Computed values

the gas-phase protolysis Ti(NH2)3Br + NH3 → Ti(NH2)4 + HBr was studied in ωB97X-D3(BJ), where its length of the newly formed Ti–N bond in the first product equals 1.89 angstrom, its MBO of the newly formed Ti–N bond in product 1 equals 1.06, its Hirshfeld atomic charge of titanium in product 1 equals 0.58 e, its r_H–Br (new bond in product 2) equals 1.42 angstrom and its H–Br Mayer bond order in the second product (new bond) equals 0.99. the third transition state in the aqueous cleavage of the Ti-N bond of Ti(OH)3-NHTi(OH)3 (a cluster model of the oxidised surface of a nitride of Ti) by two HF (3 further explicit waters, etchant at 1 mol/L, its parts already together, a path on which the metal first binds the new group; at this point: Ti-N breaks) was studied in B3LYP-D4/C-PCM, where its titanium–nitrogen separation along the bond to the leaving group equals 2.864 angstrom and its absolute value of the imaginary frequency equals 53 1/cm.